Simulation summary

Within rev-vdW-DF2, a neutral vacancy on the Sb sublattice (VSb) (4-fold site) in CePdSb2 in P4/nmm (32-atom supercell, referenced to the pure elements) (remark: doubtful: it includes the strain energy of another functional's geometry) is found to have a defect formation energy of 2.3 eV.